Calculated properties

bare Al(111), ordered monolayer of the carboxylic acid C9H18O2 (R-COOH → RCOO* + ½ H2, R = octyl), 4.84 molecules per nm², 1 per cell
functional: BEEF-vdW on rev-vdW-DF2 geometries
remark: not checked against measurements; a thicker slab binds a little more weakly
monolayer formation energy per molecule from the uncoated substrate and the vapor (negative values favorable): -2.06 eV

amorphous indium zinc oxide with an atomic In:Zn ratio of 1:3, O atom (bonded to 2 In and 2 Zn; 3.83 Å from the defect) at an O vacancy holding two H (charge +2; as one H on metal and a hydroxyl; the missing O was bonded to 3 In and 1 Zn; nearest metals Zn at 1.7 Å, In at 2.0 Å, In at 2.6 Å, In at 3.0 Å and In at 3.6 Å)
functional: DFT-r2SCAN
remark: not checked against measurements; a learned potential made the glass; without the cell's charged background, about 0.2 eV higher per unit of positive charge; with the core hole its sign may differ
O 1s BE shift (initial state only) vs. mean O BE of the defect-free film: 0.33 eV
O 1s binding energy shift in the initial-state approximation, relative to the same atom without the defect: 0.15 eV

hydroxylated (-111) face of monoclinic-phase HfO2 bearing 2.3 terminal and 2.3 bridging OH groups per square nanometer, C atom (in C6H15HfN2; bonded to 3 H and N; one of 2 alike) of the adsorbed product of the step O-Hf(NEtMe)3* → O-Hf(NEtMe)(NMeCHMe)* + HNEtMe (earlier: Hf(NEtMe)4 binds at O-H and loses NEtMe as HNEtMe), coverage 0.76 per nm²
functional: PBEsol ΔSCF on r2SCAN+rVV10 geometries
remark: not checked against measurements; the product may have lower forms
C 1s binding-energy shift relative to gas-phase Hf(NEtMe)4 (C bonded to 3 H and N), averaged over 4 atoms of this kind: -0.27 eV

W (Im-3m, no. 229), randomly placed Ga atoms on W sites, 12.0 per 100 lattice sites
functional: DFT-PBEsol
atomic RMSD from ideal lattice sites: 0.04 Å
ε₁,max over all cells, relative to the perfect crystal at equal volume, ±2 points: 0.2 %

m-ZrO2, nearest-neighbor Cl_{O}–O_{i} pair, charge -2, spin 1/2, on the O site with 3 Zr at a mean 2.09 Å, about C1 symmetry, nucleus: Zr with 7 O at 2.05 to 2.21 Å, 3.38 Å from the atom with the most spin
functional: DD-PBE0 on HSE06 geometries
remark: hardly checked against measurements for such a metal; the orbital term is left out, and may be large; the isotropic part lacks core polarization
⁹¹Zr dipolar hyperfine term T (A∥ = a_iso + 2T): 0.65 MHz

interstitial Cu near the a-HfO2/a-In3GaZn2O8 interface, 0.5 Å into the amorphous In3GaZn2O8 from interface 2, bonded to 4 O + 1 Zn at charge +3, bonded to 2 O + 1 Zn at charge +1, Fermi level at the VBM of amorphous In3GaZn2O8, against fcc Cu
functional: DFT-r2SCAN
remark: one site in one model; includes a wider rearrangement of the stack; not checked against measurements
formation energy for a defect charge of +2: -1.82 eV
formation energy for a defect charge of +1: -0.43 eV

α-cristobalite SiO2(101) surface with 4.9 single silanol groups per nm², band of the bend of OH bonded to Si (mixed with the Si-O stretch of OH bonded to Si; the higher in wavenumber of 2 such; one mode per cell) at the reacting site after the step Hf-O-H* + SiCl4 → Hf-O-SiCl3* + HCl (earlier: HfCl4 binds at O-H and loses Cl as HCl, then H2O replaces the grafted group's Cl with OH, releasing HCl (three times)), 1.6 nm² cell
functional: DFT-PBEsol
remark: not checked against measurements; another conformer than in r2SCAN+rVV10; a dipole slope is far from the other methods'; the product may have lower forms; rough, from few k-points
total in-plane IR intensity per cell (both components added): 68 km/mol

SnSSe (S-Sn-Se upward) on PtSe2, AbC BaC stacked heterobilayer, sites lettered from the bottom, anions in capitals, strained to a common lattice
functional: HSE06-D3(BJ) on r2SCAN+rVV10 geometries
remark: not checked against measurements
potential step (top vacuum minus bottom vacuum): 275.8 mV

MgO, nearest-neighbor N_{O}–V_{Mg} pair, charge -1, spin 1, about C2v symmetry, nucleus: O with 6 Mg at 2.09 to 2.15 Å, 2.97 Å from the atom with the most spin, mean of 4 alike
functional: DD-PBE0 on HSE06 geometries
isotropic ¹⁷O hyperfine constant A_iso: -2.69 MHz
¹⁷O dipolar hyperfine coupling T (A∥ = a_iso + 2T): -2.33 MHz
¹⁷O NQCC: 0.47 MHz
spin-up minus spin-down electron count in the atom's Voronoi cell: 0.022 electrons

C at an interstitial site near the interface between (0001)-oriented 4H-SiC and its Al2O3 overlayer, 4.0 Å into the amorphous Al2O3 from interface 2, the C face, (000-1), of 4H-SiC against Al2O3, bonded to 1 Al + 2 O at charge +2, bonded to 5 Al at charge -4
functional: DFT-r2SCAN
remark: one site in one model; includes a wider rearrangement of the stack; the defect moves or rebonds away from this site; not converged with the cell's size; its depth differs with its charge; the same calculation in HSE06 missed its lab check
effective correlation energy U for defect charge q = -3: 0.72 eV

aqueous H2PO4⁻ scission of the Si-O bond of Si(OH)2-O within the cyclic cluster Si(OH)2O(SiH2O)3, a SiO2 model, 3 further explicit waters, etchant at 1 mol/L, associative path
functional: LC-ωPBE-D3(BJ)/SMD//B3LYP-D4
remark: this method missed its lab check
activation free energy at 25 °C (largest rise from the reactants or any earlier minimum): 63.0 kJ mol⁻¹
log10 k (Eyring, per bond, k in s⁻¹, 25 °C, 1 M etchant): 1.8

amorphous indium zinc oxide with an atomic In:Zn ratio of 1:1, O atom (bonded to 3 In; to 4 In without the defect; 2.03 Å from the defect) at an O vacancy holding two H (charge 0; as two H on metals; the missing O was bonded to 3 In; nearest metals In at 1.9 Å, In at 2.3 Å, In at 2.4 Å, Zn at 3.2 Å and Zn at 3.3 Å)
functional: LAK on r2SCAN geometries
remark: such values missed their lab check; a learned potential made the glass; includes a lasting rearrangement of the glass
C_Q (e²qQ/h) of ¹⁷O: 5.67 MHz

OsSi (Pm-3m), free-standing 0.21 nm thick (110) film, 1 atomic layer
functional: DFT-r2SCAN
remark: not checked against measurements; magnetic here, unlike the bulk, perhaps spuriously
excess energy with respect to bulk at 0 K: 1.677 eV/atom
excess energy normalized by the nominal surface area at 0 K: 2.20 J/m2

Al substituting for Cu at the Σ5 (310)[001] symmetric tilt grain boundary in θ-CuAl2, 1.1 solute atoms per nm²
functional: PBEsol + Landauer transport
remark: the same calculation in r2SCAN missed its lab check on pure metals' clean boundaries; may include another fault beside the boundary; the solute hardly binds there; the solute's site lies off the boundary plane; may not be converged
increase in resistance-area product over the clean boundary: 0.049 fΩ m²
specific resistance (resistance × area): 0.496 fΩ m²
⟨R⟩, average electron reflection probability: 32.2 %
area-normalised Landauer conductance, G/A: 0.6488 ×10¹⁵ S/m²

β-Ga2O3, Mn_{Ga} defect, octahedral Ga site, neutral, 4 unpaired electrons, 1e20 defects/cm³, averaged over directions
functional: HSE06 (partly with r2SCAN force constants) + T-matrix and Boltzmann transport
remark: the same calculation in r2SCAN missed its lab check; leaves out scattering by the defect's spin or reorientation
lattice thermal conductivity κ_L at 300 K in the mass-only approximation for defect scattering: 16.2 W/m·K
κ_L (300 K, defect IFC perturbation only): 15.6 W/m·K

BN (F-43m), interstitial Cl, charge +1, no free-carrier scattering
functional: r2SCAN + T-matrix and Boltzmann transport
remark: this method missed its lab check on dopants that give free carriers; the defect's scattering is probably a little low; may not be converged in the phonon mesh; rough, as a distortion around the defect is nearly unstable
lattice heat conductivity for 1 × 10¹⁷ defects per cubic centimetre at 300 K: 808 W/m·K
lattice thermal conductivity κ_L (300 K, 1e18 defects/cm³): 770 W/m·K
k_L (300 K, defect conc. 1e19 cm⁻³): 578 W/m·K
lattice thermal conductivity κ_L (300 K, 1e20 defects/cm³): 213 W/m·K
lattice part of the thermal conductivity at 300 K with 1 × 10²¹ defects per cm³: 37.9 W/m·K